DFT results

r²SCAN predicts that a single nickel impurity atom in Nb2N3 (Pnma) has a nickel heat of solution of 1.83 eV, a solution energy of Ni referenced to its chemical potential at saturation of 1.83 eV and a lattice volume change per dissolved nickel atom of -0.9 Å³.

r²SCAN predicts that a dilute Ni solute in alpha-WB (I41/amd) has a nickel heat of solution of 0.27 eV, a solution energy of Ni referenced to its chemical potential at saturation of 1.08 eV and a lattice volume change per dissolved nickel atom of 6.1 Å³.

r²SCAN gives a single nickel impurity atom in ordered Sn0.25Ge0.75 (P-4m2) a nickel heat of solution of 0.92 eV, a solution energy of Ni referenced to its chemical potential at saturation of 1.44 eV and a lattice volume change per dissolved nickel atom of -23.1 Å³.

r²SCAN gives a single nickel impurity atom in Hf6N5 (C2/m) a nickel heat of solution of 1.11 eV, a solution energy of Ni referenced to its chemical potential at saturation of 1.93 eV and a lattice volume change per dissolved nickel atom of 11.2 Å³.

r²SCAN predicts that a single nickel impurity atom in Ti5Si4 (Pnma) has a nickel heat of solution of -0.01 eV, a solution energy of Ni referenced to its chemical potential at saturation of 1.00 eV and a lattice volume change per dissolved nickel atom of -7.8 Å³.